[DFT (PBEsol)] Ge2O8SnTi (Imm2, orthorhombic), on the lattice of HfSnGe2O8: calculated VBM–CBM gap = 1.24 eV
[DFT (PBEsol)] LaLiMgPd2 (I-4m2, tetragonal), +1.6% uniaxial strain along [100] (remark: without LO-TO splitting): maximum zone-center phonon frequency (no LO-TO splitting) = 385 cm-1
[DFT (r2SCAN)] BeCdGeOS3 (P1, triclinic): calculated density = 3.875 g/cm^3, average nearest-neighbor distance = 1.949 Å, a = 5.249 Å, lattice parameter b = 5.531 Å, cell parameter along the c axis = 5.781 Å, avg. distance from O to its 2 NNs = 1.682 Å
[hybrid DFT (HSE06)] K2SrOsO6 (Fm-3m): electron effective mass m* = 0.85 mₑ
[HISS] SiSn (P3m1), -1.2% biaxial strain in the (10-10) plane: calculated VBM–CBM gap = 0.00 eV
[DFT (PBEsol)] CdCsP (P-6m2, hexagonal) (remark: doubtful: the gap is so narrow that the bands may be inverted): hole effective mass (harmonic mean over directions) = 0.189 mₑ
[DFT (PBEsol)] CHfSW (P-6m2, hexagonal): C33 = 342.9 GPa, C44 = 65.00 GPa, Voigt-Reuss-Hill Poisson ratio ν_VRH = 0.331, polycrystalline longitudinal sound velocity = 5.047 km s⁻¹, transverse sound velocity v_t of the polycrystalline aggregate = 2.537 km s⁻¹, θ_D from the mean sound velocity = 355.6 K
[DFT (r2SCAN)] NiAs-type ScTe, -1.5% uniaxial strain along [11-20] (remark: without LO-TO splitting): maximum zone-center phonon frequency (no LO-TO splitting) = 215 cm-1